DFT results

transition-state theory on HSE06-D3(BJ)//r2SCAN+rVV10 gives the reaction O-TaCl4* + H2O → O-TaCl3(OH)* + HCl (co-reactant's ligand exchange; following O-H* + TaCl5 → O-TaCl4* + HCl; the grafted Ta is bonded to one O and one OH of the surface) on alpha-cristobalite SiO$_2$ (101) surface, single silanol coverage 4.9 /nm² (1.63 nm² simulation cell) (remark: r2SCAN+rVV10 missed its lab check on barriers; a lower path may exist; the products lie above the transition state) a lg(r/s⁻¹) per free surface site, gas → TS, 1 Torr, 300 °C of 4.9, a lg(r/s⁻¹) per free surface site, gas → TS, 1 Torr, 400 °C of 4.6, a log₁₀ of the first-order rate constant for reaction from the adsorbed state, in s⁻¹, at 100 °C of 1.2, a log₁₀ of the first-order rate constant for reaction from the adsorbed state, in s⁻¹, at 200 °C of 3.7, a log₁₀ of the first-order rate constant for reaction from the adsorbed state, in s⁻¹, at 300 °C of 5.4 and a log₁₀ of the first-order rate constant for reaction from the adsorbed state, in s⁻¹, at 400 °C of 6.5.

transition-state theory on HSE06-D3(BJ)//r2SCAN+rVV10 with a CCSD(T) cluster correction predicts that the reaction GaCH3(g) + H* → GaH(CH3)* (insertion in a surface bond) at a surface Si atom on H/Si(110) (computational cell spanning 1.25 nm^2) (remark: not checked against measurements) has a log_10 r for barrier crossing from the gas phase (r in s⁻¹ per unoccupied site, p = 1 Torr, T = 400 °C) of -1.1, a log_10 r for barrier crossing from the gas phase (r in s⁻¹ per unoccupied site, p = 1 Torr, T = 600 °C) of -0.3, a log_10 r for barrier crossing from the gas phase (r in s⁻¹ per unoccupied site, p = 1 Torr, T = 800 °C) of 0.3, a log_10 r for barrier crossing from the gas phase (r in s⁻¹ per unoccupied site, p = 1 Torr, T = 1000 °C) of 0.7, a log10 of the first-order rate constant in s⁻¹ for barrier crossing from the adsorbed state at 400 °C of 6.2 and a log10 of the first-order rate constant in s⁻¹ for barrier crossing from the adsorbed state at 600 °C of 7.5.